NaH (R3m)
functional: HSE06
computed bandgap: 4.07 eV

Ga₂B₆N₅P₃ (P3m1)
functional: PET-OMat-S (machine-learned potential)
remark: without LO-TO splitting
maximum zone-center phonon frequency (no LO-TO splitting): 1044 1/cm